First-principles data

We ran HSE06-D3(BJ)//r2SCAN+rVV10 on the reaction Mo(cht)(CO)2* + H2 → Mo(cht)(CO)2(H2) (which leaves the surface) on product state of Mo(cht)(CO)3 → Mo(cht)(CO)2* + CO on amorphous HfO2 with 6.7 OH per nm² (supercell area of 1.19 nm²) (remark: not checked against measurements; one patch of a glass that a learned potential made; the precursor's own reaction is doubtful; the reference surface relaxed to a lower form; the surface rearranged as it relaxed) and found that its ΔE, separated reactants → adsorbed products is 0.08 eV, its overall reaction energy, separated reactants to separated products is 1.36 eV and its E_des of the gaseous product is 1.28 eV.
When the reaction Ru(tmm)(CO)3 → Ru(tmm)(CO)2* + CO* (Ru(tmm)(CO)3 = tricarbonyl(trimethylenemethane)ruthenium) at a full inhibitor layer of 1,3-dimethylimidazol-2-ylidene (bound by IMe → C5H7N2* + ½ H2; 3.4 per nm²) on pristine (100) surface of TiN (supercell area of 1.78 nm²) is calculated with optB88-vdW//r2SCAN+rVV10 (remark: not checked against measurements; a product has no bond to the surface, and might desorb; its electronic state is in doubt), the ΔE, separated reactants → adsorbed products is -0.34 eV.
We ran optB88-vdW//r2SCAN+rVV10 on the reaction Co(C5H5)* + H2 → CoH(C5H5)* + H* (with that H on an atom that held the fragment) on cobaltocene-exposed amorphous Al2O3 (7.2 OH·nm⁻²) carrying O-Co(C5H5)* from reaction with O-H*, with CpH released (supercell area of 1.11 nm²) (remark: not checked against measurements; its electronic state is in doubt; one patch of a glass that a learned potential made; the precursor's own reaction is doubtful; the product is barely a minimum; the reference surface isn't in its lowest form; the slab has a lower form) and found that its ΔE, separated reactants → adsorbed products is 0.29 eV.
When the reaction Ru(EtCp)2 → C14H17Ru* + H* (by C-H scission; Ru(EtCp)2 = bis(ethylcyclopentadienyl)ruthenium) at a full inhibitor layer of phenol (bound by phenol → C6H5O* + ½ H2; 2.5 per nm²), less one molecule per cell, on bare ruthenium(0001) (supercell area of 1.57 nm²) is calculated with r2SCAN+rVV10 (remark: not checked against measurements), the ΔE, separated reactants → adsorbed products is -1.77 eV.
We ran r2SCAN+rVV10 on the reaction Ta(NtBu)(NMe2)3 → C10H26N4Ta* + H* (by C-H scission; Ta(NtBu)(NMe2)3 = (tert-butylimido)tris(dimethylamido)tantalum) at a full inhibitor layer of aniline (bound by aniline → C6H6N* + ½ H2; 5.4 per nm²), less one molecule per cell, on bare copper(111) (supercell area of 1.48 nm²) (remark: not checked against measurements; a product has no bond to the surface, and might desorb) and found that its ΔE, separated reactants → adsorbed products is 0.20 eV.
We ran rev-vdW-DF2//r2SCAN+rVV10 on the reaction [C6H6N]* + HfCp2Me2 → Me* + [C6H6N]Hf(C5H5)2Me* (HfCp2Me2 = bis(cyclopentadienyl)dimethylhafnium) at a full inhibitor layer of aniline (bound by aniline → C6H6N* + ½ H2; 2.7 per nm²) on bare W(110) (1.48 nm² cell) (remark: not checked against measurements) and found that its ΔE, separated reactants → adsorbed products is -0.84 eV.
When the reaction O-H* + Ru(acac)2(CO)2 → O-Ru(acac)(CO)2* + Hacac (Ru(acac)2(CO)2 = bis(acetylacetonato)dicarbonylruthenium) at a full inhibitor layer of acetic acid (bound by AcOH + OH* → C2H3O2* + H2O; 0.7 per nm²) on methylated a-SiO2 representing SiOCH, with surface densities of 2.8 nm⁻² for Si-CH3 and 1.4 nm⁻² for OH (supercell area of 1.45 nm²) is calculated with ωB97M-V//r2SCAN+rVV10 (remark: not checked against measurements; one patch of a glass that a learned potential made; the slab may have a lower form), the ΔE, separated reactants → adsorbed products is 0.40 eV and the overall reaction energy, separated reactants to separated products is 1.44 eV.
We ran rev-vdW-DF2//r2SCAN+rVV10 on the reaction Ru(PhEt)(Et-chd) → C16H21Ru* + H* (by C-H scission, and then H2O leaves to the gas, taking the surface's OH with it; Ru(PhEt)(Et-chd) = (1-ethyl-1,4-cyclohexadiene)(ethylbenzene)ruthenium) on wurtzite CoO(0001) with 5.7 bridging OH per nm² (a model of cobalt's native oxide) (1.40 nm² cell) (remark: not checked against measurements; this method nearly closes the oxide's gap) and found that its ΔE, separated reactants → adsorbed products is -0.24 eV, its overall reaction energy, separated reactants to separated products is 0.62 eV and its E_des of the gaseous product is 0.87 eV.